With HSE06 ΔSCF on r2SCAN+rVV10 geometries, we obtain for a Si atom (in ClH7HfN3Si; bonded to 2 H, 2 N and Cl) of the adsorbed product of the step Hf-N-H* + SiH2Cl2 → Hf-N-SiH2Cl* + HCl (earlier: HfCl4 binds at N-H and loses Cl as HCl, then NH3 replaces the grafted group's Cl with NH2, releasing HCl (three times)) on β-Si₃N₄(0001) surface with 6.0 NH₂ and 6.0 NH groups per nm² (surface concentration Γ = 0.67 nm⁻²) (remark: its lab check passed, but had no case like this; the product may have lower forms) an EB(Si 2p3/2) (adsorbate-free surface E_vac = 0, calibrated to one experimental line) of 104.08 eV and a silicon 2p3/2 core-electron binding energy shift (ΔCEBE) from the same level in the substrate of -0.60 eV.
Calculations on a surface Si atom (bonded to 3 Si, and to O of the adsorbate; 0.4 Å below the adsorbate-free surface's top heavy atom) beside intact adsorbed CF3COOH on bare Si(100), with buckled dimers (p(2×2)) (coverage 0.85 per nm²) with PBEsol ΔSCF on r2SCAN+rVV10 geometries (remark: at best metastable, as a reacted form is lower) yield an EB(Si 2p3/2) (adsorbate-free surface E_vac = 0, calibrated to one experimental line) of 104.81 eV and a silicon 2p3/2 core-electron binding energy shift (ΔCEBE) from the same level in the substrate of 0.47 eV.
With r2SCAN ΔSCF on r2SCAN+rVV10 geometries, we obtain for a Si atom (in a molecule with no bond to the surface; bonded to O and 3 C) of intact adsorbed SiMe3(OMe) on α-cristobalite SiO₂ (101) with silanol number αOH = 4.9 nm⁻² (single silanols) (surface concentration Γ = 0.61 nm⁻²) (remark: its lab check passed, but had no case like this) an EB(Si 2p3/2) (adsorbate-free surface E_vac = 0, calibrated to one experimental line) of 106.49 eV, a silicon 2p3/2 core-electron binding energy shift (ΔCEBE) from the same level in the substrate of -2.15 eV, an initial-state contribution to the Si 2p3/2 core-level shift relative to the substrate peak of -1.87 eV and a final-state component of the Si 2p3/2 CLS (referenced to the substrate line) of -0.28 eV.
Calculations on a surface Si atom (bonded to 3 Co and 3 Si, and to O of the adsorbate; 0.1 Å above the adsorbate-free surface's top heavy atom) beside intact adsorbed acetone on (111)-oriented CoSi₂ with a bare surface ending in the atomic planes Si, Co, Si (surface concentration Γ = 0.91 nm⁻²) with r2SCAN ΔSCF on r2SCAN+rVV10 geometries (remark: its lab check passed, but had no case like this; a bond of the surface opens) yield a Si 2p3/2 core-level binding energy (CLBE, Fermi-level reference, aligned to one measured peak) of 99.46 eV, a silicon 2p3/2 core-electron binding energy shift (ΔCEBE) from the same level in the substrate of 0.07 eV, an initial-state contribution to the Si 2p3/2 core-level shift relative to the substrate peak of -0.08 eV and a final-state component of the Si 2p3/2 CLS (referenced to the substrate line) of 0.15 eV.
Calculations on a surface Si atom (bonded to 2 Si and 3 Ti, and to O of the adsorbate; 0.1 Å above the adsorbate-free surface's top heavy atom) beside reacted N2O (split into N2 (on Ti) and O (on Si and Ti)) on bare C54-TiSi2(001) (coverage 0.64 per nm²) with RPBE ΔSCF on r2SCAN+rVV10 geometries (remark: its lab check passed, but had no case like this; the thin slab distorts; the surface is metastable, as it has a lower form; other products may be lower) yield a Si 2p3/2 core-level binding energy (CLBE, Fermi-level reference, aligned to one measured peak) of 99.82 eV and a silicon 2p3/2 core-electron binding energy shift (ΔCEBE) from the same level in the substrate of 0.74 eV.
Calculations on a surface Si atom (bonded to 4 Ni and Si, and to C of the adsorbate; 0.2 Å above the adsorbate-free surface's top heavy atom; one of 2 alike) beside reacted GaEt3 (split into C2H5Ga (on Ni) and 2 × C2H5 (on Si)) on pristine (010) facet of Pnma NiSi (smallest lattice constant b) (surface concentration Γ = 0.89 nm⁻²) with RPBE ΔSCF on r2SCAN+rVV10 geometries (remark: its lab check passed, but had no case like this; the thin slab distorts; the surface is metastable, as it has a lower form; other products may be lower) yield a Si 2p3/2 core-level binding energy (CLBE, Fermi-level reference, aligned to one measured peak) of 99.28 eV and a silicon 2p3/2 core-electron binding energy shift (ΔCEBE) from the same level in the substrate of -0.39 eV.
With r2SCAN ΔSCF on r2SCAN+rVV10 geometries, we obtain for a Si atom (in H8NSi3; bonded to 3 H and N; one of 2 alike) of reacted trisilylamine (split into H8NSi3 (on Al and O) and H (on Al)) on bare α-Al2O3(0001) (coverage 0.73 per nm²) (remark: its lab check passed, but had no case like this; other products may be lower) an EB(Si 2p3/2) (adsorbate-free surface E_vac = 0, calibrated to one experimental line) of 105.68 eV.
With HSE06 ΔSCF on r2SCAN+rVV10 geometries, we obtain for a Si atom (in F3Si; bonded to 3 F, and to N of the surface) of reacted SiF4 (split into F3Si (on Al and N) and F (on Al)) on bare AlN(10-10) (coverage 1.08 per nm²) (remark: its lab check passed, but had no case like this; other products may be lower) an EB(Si 2p3/2) (adsorbate-free surface E_vac = 0, calibrated to one experimental line) of 109.13 eV.
With r2SCAN ΔSCF on r2SCAN+rVV10 geometries, we obtain for a Si atom (bonded to N and 3 C; one of 2 alike) of intact adsorbed SiMe3(NHSiMe3) on Ru(0001)-(2×2) with 0.25 ML of O in hcp sites (surface concentration Γ = 0.99 nm⁻²) (remark: its lab check passed, but had no case like this; the hole is probably overscreened in this small cell) a Si 2p3/2 core-level binding energy (CLBE, Fermi-level reference, aligned to one measured peak) of 100.49 eV.
Calculations on a Si atom (in Cl3Si; bonded to 3 Cl, and to O of the surface) of reacted Si2Cl6 (split into Cl2Si (on Ir and O), Cl3OSi (with O from the slab, on Ir) and Cl (on Ir)) on Ir(111), with a quarter layer of O in fcc hollows (2×2) (coverage 0.98 per nm²) with PBEsol ΔSCF on r2SCAN+rVV10 geometries (remark: its lab check passed, but had no case like this; other products may be lower) yield a Si 2p3/2 core-level binding energy (CLBE, Fermi-level reference, aligned to one measured peak) of 102.84 eV.
With r2SCAN ΔSCF on r2SCAN+rVV10 geometries, we obtain for a surface Si atom (bonded to 3 Ge, and to Hf of the adsorbate; 0.2 Å above the adsorbate-free surface's top heavy atom) beside the adsorbed product of the step Si-H* + Hf(NEtMe)4 → Si-Hf(NEtMe)3* + HNEtMe on (100)-oriented Si₀.₅Ge₀.₅ in the 2×1 dimer reconstruction with one chemisorbed H at every dimer atom (surface concentration Γ = 0.82 nm⁻²) (remark: its lab check passed, but had no case like this; one random arrangement of the alloy; the product may have lower forms) an EB(Si 2p3/2) (adsorbate-free surface E_vac = 0, calibrated to one experimental line) of 103.56 eV, a silicon 2p3/2 core-electron binding energy shift (ΔCEBE) from the same level in the substrate of -0.39 eV, an initial-state contribution to the Si 2p3/2 core-level shift relative to the substrate peak of -0.40 eV and a final-state component of the Si 2p3/2 CLS (referenced to the substrate line) of 0.01 eV.